Simulation summary

Formula, Symmetry, System, Method, Remark, Formation energy [eV per atom]
Ta4Fe3Ni9, P-6m2, -, DFT-PBE, -, -0.3
Cd5HgS2Se4, P3m1, -, PET-OMat-S (machine-learned potential), -, -0.6
NbSe2, -, sheet, DFT-PBEsol, -, -0.9
MnFePt6, P4/mmm, -, DFT-PBE, -, -0.3
GeZn5O6, P3m1, -, DFT (LDA), doubtful: it includes the strain energy of another functional's geometry, -1.6
Mn2Fe2PtNi5, P4mm, -, DFT-PBEsol, doubtful: it includes the strain energy of another functional's geometry, 0.0
RbYTiO4, I4mm, -, MACE-MPA-0 (machine-learned potential), -, -3.0
Li3SrAlTe4, P-43m, -, SevenNet-0+D3(BJ) (machine-learned potential), -, -0.8